C vacancy near the interface of nitrided SiO<sub>2</sub> on the polar faces of 4H-SiC, 0.8 Å into the 4H-SiC from interface 2, the C face, (000-1), of 4H-SiC against nitrided SiO2, at a site bonded to 1 O + 3 Si
functional: HISS
remark: one site in one model; a metastable level in HSE06; the same calculation in HSE06 missed its lab check
(+1/0) charge transition level above the VBM of 4H-SiC: 1.02 eV